Computed values

With r2SCAN, we obtain for an O atom (bonded to 1 In, 1 Ga and 1 Zn; to 1 In, 1 Ga and 2 Zn without the defect; 2.65 Å from the defect) at interstitial H (charge -1; as H on metal; nearest metals Zn at 1.6 Å, Ga at 2.4 Å, Ga at 2.6 Å, Zn at 3.3 Å and Zn at 3.4 Å) in non-crystalline InGaZnO<sub>4</sub> formed by cooling at 270 kelvin per picosecond (remark: such values missed their lab check; a learned potential made the glass; usually not the lowest form at this charge; includes a lasting rearrangement of the glass) a quadrupole coupling C_Q of ¹⁷O of 5.19 MHz and a field-gradient asymmetry η of 0.40.